Q: What does HSE06 hybrid DFT give for the W-Cu-Ni compound WCu2Ni in P4/mmm?
A: The density of states within about 0.2 eV of the Fermi level is 0.869 states/eV per atom, the mean Fermi velocity is 3.716 10⁵ m/s, the elastic constant C11 is 247.7 GPa, the elastic constant C12 is 263.0 GPa, the elastic constant C13 is 136.9 GPa and the elastic constant C33 is 259.6 GPa.

Task: estimate the r2SCAN meta-GGA result for the Mn-W compound Mn5W in C2/m (remark: doubtful: the cells may be in different spin or electronic states, so their differences needn't come from the stated change).
Answer: density of states within about 0.2 eV of the Fermi level 0.865 states/eV per atom, spin polarisation near the Fermi level 28.74 % and largest spin moment on one atom 2.603 μB

Task: estimate the revTPSS result for B2 IrAl (-0.75% [001] uniaxial strain).
Answer: density of states within about 0.2 eV of the Fermi level 0.263 states/eV per atom, mean Fermi velocity 3.662 10⁵ m/s, energy relative to the unstrained cell 0.854 meV/atom and uniaxial stress, positive in tension -2.395 GPa

Task: estimate the HSE06 hybrid DFT result for the barium indium aluminum germanide BaInAlGe2 in P3m1.
Answer: density of states within about 0.2 eV of the Fermi level 0.051 states/eV per atom

Q: What does v2-sregTM give for Hf2TiSe3Te3 in P3m1 (+3% [11-20] uniaxial strain)?
A: The density of states within about 0.2 eV of the Fermi level is 0.232 states/eV per atom.

Task: estimate the SOGGA result for the Cu-Sn compound CuSn in P6/mmm.
Answer: density of states within about 0.2 eV of the Fermi level 0.387 states/eV per atom

Q: What does r²SCAN+rVV10 give for the In-Rh-Ga compound In3RhGa2 in Immm (with the lattice vectors of Mg3RhGa2)?
A: The density of states within about 0.2 eV of the Fermi level is 0.398 states/eV per atom.

Task: estimate the DFT-LDA result for the strontium zirconium aluminum oxide Sr2ZrAlO6 in Fm-3m.
Answer: density of states within about 0.2 eV of the Fermi level 0.442 states/eV per atom

Q: What does optB88-vdW give for the Ca-Pd-Ga compound CaPd2Ga3 in P6/mmm?
A: The density of states within about 0.2 eV of the Fermi level is 0.484 states/eV per atom.

Q: What does vdW-DF3-opt1 give for the Ta-Sc-Ru compound TaSc2Ru3 in P4/mmm?
A: The density of states within about 0.2 eV of the Fermi level is 0.297 states/eV per atom.

Task: estimate the HSE06 hybrid DFT result for purple plague (AuAl2) in Fm-3m ((001)-plane biaxial strain: +2.4%).
Answer: density of states within about 0.2 eV of the Fermi level 0.266 states/eV per atom, mean Fermi velocity 12.06 10⁵ m/s, energy relative to the unstrained cell 6.746 meV/atom and mean in-plane stress, positive in tension 3.001 GPa

Q: What does r²SCAN+SOC give for Sb3Ga2N4As in R3m?
A: The density of states within about 0.2 eV of the Fermi level is 0.237 states/eV per atom.

Task: estimate the MS-PBEl result for the hafnium tantalum niobium carbide HfTaNbC2 in Imm2 (+2% biaxial (001) strain at constant perpendicular cell length).
Answer: density of states within about 0.2 eV of the Fermi level 0.317 states/eV per atom

Task: estimate the PBEsol+D3 result for hcp Pb.
Answer: density of states within about 0.2 eV of the Fermi level 0.518 states/eV per atom and mean Fermi velocity 12.33 10⁵ m/s

Task: estimate the DFT (PBEsol) result for Ba2Cu2MnO2Se2 in I4/mmm.
Answer: density of states within about 0.2 eV of the Fermi level 0.309 states/eV per atom, spin polarisation near the Fermi level -78.53 % and largest spin moment on one atom 3.556 μB

Task: estimate the optB88-vdW result for the barium palladium silicide BaPd2Si in R-3m (with the lattice vectors of BaPd2Ga).
Answer: density of states within about 0.2 eV of the Fermi level 0.608 states/eV per atom and mean Fermi velocity 5.598 10⁵ m/s